First-principles data

At the DFT-PBEsol level, cubic PtMgIn (No. 216) (remark: doubtful) shows a mixing enthalpy with respect to Fm-3m PtIn2 and Fm-3m PtMg2 of -48.06 meV atom⁻¹.